Computed values

formula, space group, case, method, result
MgScCuZn, F-43m, -, SevenNet-l3i5 (machine-learned potential), bulk modulus 81 GPa
ordered MgZr0.5Ti0.5, P4mm, -, DFT-PBEsol, phonon-limited resistivity at 300 K 27.2 μΩ cm
Cu2Ni, I4/mmm, -, DFT-r2SCAN, energy of formation 0.04 eV/atom
CaS2, C2/c, -, DFT-PBEsol, energy of formation -1.42 eV/atom
PdO2, P-3m1, in the NiO2 lattice, r2SCAN+rVV10, calculated band gap 1.31 eV
Sn2SiC3, Imm2, -, PET-OMAD-S (machine-learned potential), longitudinal speed of sound in a polycrystal 6.854 km/s; transverse speed of sound in a polycrystal 4.005 km/s; elastic Debye temperature 550.7 K
PdNb8, I4/mmm, -, SG4, energy of formation -0.09 eV/atom
Cu3Ca2Si, R-3m, -, MS2, density of states within about 0.2 eV of the Fermi level 0.449 states/eV per atom
CdNb2Cl6, C2/m, -, rVV10, energy of formation -1.26 eV/atom
Cu2MgSrSi2, P-3m1, -, DFT-r2SCAN, energy of formation -0.31 eV/atom
MgNa2SiS4, I-42m, -, LDA+SOC, energy of formation -1.21 eV/atom
SnHf2S4TeSe, Cm, "[100], [010] shear strain component = +3.38%", r2SCAN+D3(BJ)-ATM+SOC, density of states within about 0.2 eV of the Fermi level 0.228 states/eV per atom; energy relative to the unstrained cell 1.273 meV/atom; shear stress 0.349 GPa
In2Cu5Au, I4/mmm, -, MACE-MPA-0 (machine-learned potential), volume 15.2 Å³/atom
Al2Cu3Mo, P4/mmm, -, BEEF-vdW, energy of formation -0.04 eV/atom
GaHg3Ba2, Pmm2, -, BEEF-vdW, volume 33.3 Å³/atom
Ga3Zn, P-6m2, in the ZnAl3 lattice, DFT-r2SCAN, "density of states within about 0.2 eV of the Fermi level 0.319 states/eV per atom; mean Fermi velocity 13.07 10⁵ m/s; Drude plasma energy (mean over directions) 12.73 eV; Drude plasma energy (in the basal plane) 13.23 eV; Drude plasma energy (along c) 11.68 eV; resistivity times mean free path, ρλ (mean over directions) 5.403 10⁻¹⁶ Ω m²"